First-principles data

compound	symmetry	method	result
Pb2ZnO2I2	C2/m	r2SCAN+rVV10	in-plane electron effective mass 0.44 m₀; electron effective mass m<sub>n</sub>* (density of states) 0.73 m₀; N<sub>c</sub> at room temperature 1.6e+19 cm⁻³; energy separation to the next conduction band 0.62 eV; effective mass (holes) 1.1 m₀; in-plane m<sub>h</sub>* 0.91 m₀
MnHCl<sub>4</sub>	C2/c, No. 15	r2SCAN+U+rVV10	in-plane electron effective mass 1.9 m₀; electron effective mass m<sub>n</sub>* (density of states) 5.2 m₀; N<sub>c</sub> at room temperature 3e+20 cm⁻³; energy offset of the next same-spin conduction band 0.00 eV; effective mass (holes) 8.7 m₀; in-plane m<sub>h</sub>* 5.9 m₀
CdSnBrCl<sub>3</sub>	Cmcm, No. 63	r2SCAN+rVV10	in-plane electron effective mass 0.38 m₀; electron effective mass m<sub>n</sub>* (density of states) 1.9 m₀; N<sub>c</sub> at room temperature 6.5e+19 cm⁻³; energy separation to the next conduction band 0.46 eV; effective mass (holes) 1.0 m₀; in-plane m<sub>h</sub>* 0.77 m₀
CoTeO<sub>4</sub>	P2/m, No. 10	r2SCAN+U+rVV10	in-plane electron effective mass 0.47 m₀; electron effective mass m<sub>n</sub>* (density of states) 0.51 m₀; N<sub>c</sub> at room temperature 9e+18 cm⁻³; energy offset of the next same-spin conduction band 0.64 eV; effective mass (holes) 2.7 m₀; in-plane m<sub>h</sub>* 1.8 m₀
CeS2Cl5	P1	r2SCAN+rVV10	in-plane electron effective mass 2.7 m₀; electron effective mass m<sub>n</sub>* (density of states) 4.1 m₀; N<sub>c</sub> at room temperature 2.1e+20 cm⁻³; energy offset of the next same-spin conduction band 0.22 eV; energy distance to the bottom of the conduction band of opposite spin 0.00 eV; hole DOS effective mass 21 m₀
CuAmCl<sub>6</sub>	C2/m, No. 12	r2SCAN+rVV10	in-plane electron effective mass 1.4 m₀; electron effective mass m<sub>n</sub>* (density of states) 4.1 m₀; N<sub>c</sub> at room temperature 2.1e+20 cm⁻³; energy offset of the next same-spin conduction band 0.00 eV; energy distance to the bottom of the conduction band of opposite spin 2.39 eV; effective mass (holes) 2.6 m₀
C18H20Cu2I2N2O4S2	P-1	r2SCAN+rVV10	in-plane electron effective mass 4.9 m₀; electron effective mass m<sub>n</sub>* (density of states) 6.8 m₀; N<sub>c</sub> at room temperature 4.4e+20 cm⁻³; energy separation to the next conduction band 1.28 eV; effective mass (holes) 11 m₀; in-plane m<sub>h</sub>* 7.6 m₀
CuF<sub>2</sub>	Cmmm, No. 65	r²SCAN	in-plane electron effective mass 1.4 m₀; electron effective mass m<sub>n</sub>* (density of states) 2.9 m₀; N<sub>c</sub> at room temperature 1.2e+20 cm⁻³; effective mass (holes) 3.8 m₀; in-plane m<sub>h</sub>* 4.0 m₀; hole DOS effective mass 3.9 m₀